Simulation summary

Y2FeAl3 (R-3m) by r²SCAN => Al NQCC (absolute value) 5.60 MHz, highest-frequency Al NQR line 1.55 MHz
KCoIrCl6 (C2) by r2SCAN+U+rVV10 => Co NQCC (absolute value) 88.3 MHz, highest-frequency Co NQR line 18.9 MHz
CsMnBr2Cl (P4/mmm) by r2SCAN+U+rVV10 => Mn NQCC (absolute value) 9.41 MHz, highest-frequency Mn NQR line 2.82 MHz, electric field gradient Vzz at Br 22.1 ×10²¹ V/m², EFG asymmetry parameter η at the Br site 0.07, Br NQCC (absolute value) 165 MHz, highest-frequency Br NQR line 82.4 MHz
Cu(O2)F (C222_1) by r2SCAN+rVV10 => O NQCC (absolute value) 12.8 MHz, highest-frequency O NQR line 3.61 MHz, electric field gradient Vzz at F 13.7 ×10²¹ V/m², EFG asymmetry parameter η at the F site 0.45
LiSrPuCl6 (P-31c) by r2SCAN+U => Sr NQCC (absolute value) 2.55 MHz, highest-frequency Sr NQR line 0.424 MHz, electric field gradient Vzz at Cl -4.22 ×10²¹ V/m², EFG asymmetry parameter η at the Cl site 0.91, Cl NQCC (absolute value) 8.34 MHz, highest-frequency Cl NQR line 4.71 MHz
Sr2CaGa2Ge2 (Immm) by r²SCAN => Ca NQCC (absolute value) 1.26 MHz, highest-frequency Ca NQR line 0.267 MHz, electric field gradient Vzz at Ga -3.87 ×10²¹ V/m², EFG asymmetry parameter η at the Ga site 0.45, Ga NQCC (absolute value) 16.0 MHz, highest-frequency Ga NQR line 8.27 MHz
Ca2Ir2Ge2B (C2/m) by r²SCAN => Ge NQCC (absolute value) 45.9 MHz, highest-frequency Ge NQR line 7.31 MHz, electric field gradient Vzz at B -2.63 ×10²¹ V/m², EFG asymmetry parameter η at the B site 0.26, B NQCC (absolute value) 2.58 MHz, highest-frequency B NQR line 1.30 MHz
NbNiS2 (P21/c) by r2SCAN+rVV10 => Nb NQCC (absolute value) 66.3 MHz, highest-frequency Nb NQR line 10.6 MHz
barium cobalt tantalate (Ba3CoTa2O9) (P-3m1) by r2SCAN+U => Ta NQCC (absolute value) 213 MHz, highest-frequency Ta NQR line 45.7 MHz
cubic Hf3N4 (I-43d) by r²SCAN => N NQCC (absolute value) 0.464 MHz, highest-frequency N NQR line 0.348 MHz
C18H12F4I2N2 (P-1) by r2SCAN+rVV10 => I NQCC (absolute value) 2229 MHz, highest-frequency I NQR line 668 MHz
Na2InPuBr8 (P2/m) by r2SCAN+U => In NQCC (absolute value) 149 MHz, highest-frequency In NQR line 24.7 MHz
CaTiRh (P4/nmm) by r²SCAN => Ti NQCC (absolute value) 16.4 MHz, highest-frequency Ti NQR line 3.51 MHz, electric field gradient Vzz at Rh -7.31 ×10²¹ V/m², EFG asymmetry parameter η at the Rh site 0.00
Y2Zn6In (P-3m1) by r²SCAN => In NQCC (absolute value) 76.1 MHz, highest-frequency In NQR line 12.7 MHz
C24H32N2NiO10 (P-1) by r2SCAN+rVV10 => Ni NQCC (absolute value) 8.33 MHz, highest-frequency Ni NQR line 4.56 MHz
Hf2ZrNi2AuZn3 (Amm2) by r²SCAN => Zr NQCC (absolute value) 12.3 MHz, highest-frequency Zr NQR line 3.65 MHz, electric field gradient Vzz at Ni 6.73 ×10²¹ V/m², EFG asymmetry parameter η at the Ni site 0.04, Ni NQCC (absolute value) 26.4 MHz, highest-frequency Ni NQR line 13.2 MHz
SrCr2P2 (I4/mmm) by r²SCAN => Cr NQCC (absolute value) 10.7 MHz, highest-frequency Cr NQR line 5.33 MHz, electric field gradient Vzz at P 2.36 ×10²¹ V/m², EFG asymmetry parameter η at the P site 0.00
CaGaSbO5 (C2/c) by r²SCAN => Ga NQCC (absolute value) 12.8 MHz, highest-frequency Ga NQR line 6.87 MHz, electric field gradient Vzz at Sb -3.12 ×10²¹ V/m², EFG asymmetry parameter η at the Sb site 0.60, Sb NQCC (absolute value) 40.9 MHz, highest-frequency Sb NQR line 11.6 MHz
SrFeOS (P2_1/m) by r²SCAN => S NQCC (absolute value) 7.36 MHz, highest-frequency S NQR line 3.75 MHz
PbCdMnCl6 (P-31c) by r2SCAN+U+rVV10 => Mn NQCC (absolute value) 0.311 MHz, highest-frequency Mn NQR line 0.093 MHz, electric field gradient Vzz at Cl -8.66 ×10²¹ V/m², EFG asymmetry parameter η at the Cl site 0.43, Cl NQCC (absolute value) 17.1 MHz, highest-frequency Cl NQR line 8.80 MHz
Sr2InN (Cmcm) by r2SCAN+rVV10 => N NQCC (absolute value) 0.616 MHz, highest-frequency N NQR line 0.575 MHz
BaLaPd2Sn4 (Amm2) by r²SCAN => La NQCC (absolute value) 21.5 MHz, highest-frequency La NQR line 4.39 MHz
CsLaGe2O6 (C2/c) by r²SCAN => La NQCC (absolute value) 111 MHz, highest-frequency La NQR line 23.7 MHz, electric field gradient Vzz at Ge -10.5 ×10²¹ V/m², EFG asymmetry parameter η at the Ge site 0.07, Ge NQCC (absolute value) 49.9 MHz, highest-frequency Ge NQR line 8.31 MHz
KMnRhCl6 (P312) by r2SCAN+U+rVV10 => Cl NQCC (absolute value) 33.7 MHz, highest-frequency Cl NQR line 17.7 MHz